First-principles data

According to HSE06 hybrid DFT, NaAuO2 (P21/c, no. 14) has a calculated least direct gap of 3.44 eV.